DFT results

CaLa2SnO [P4/mmm]
functional: r²SCAN+rVV10
interband ε2 (0.5 eV): 41
interband ε2 (0.75 eV): 28
interband ε2 (1 eV): 19
interband ε2 (1.25 eV): 11
interband ε2 (1.5 eV): 7.0
interband ε2 (2 eV): 10

YSc2MgGa4 [R-3m]
functional: DFT-r2SCAN
interband ε2 (0.5 eV): 60
interband ε2 (0.75 eV): 42
interband ε2 (1 eV): 32
interband ε2 (1.25 eV): 33
interband ε2 (1.5 eV): 25
interband ε2 (2 eV): 24

NbRuIrPt [Pmmm]
functional: DFT-r2SCAN
interband ε2 (0.5 eV): 20
interband ε2 (0.75 eV): 24
interband ε2 (1 eV): 31
interband ε2 (1.25 eV): 32
interband ε2 (1.5 eV): 40
interband ε2 (2 eV): 51

Ti8Ga2C3N3 [P-3m1]
functional: DFT-r2SCAN
interband ε2 (0.5 eV): 62
interband ε2 (0.75 eV): 45
interband ε2 (1 eV): 34
interband ε2 (1.25 eV): 24
interband ε2 (1.5 eV): 29
interband ε2 (2 eV): 24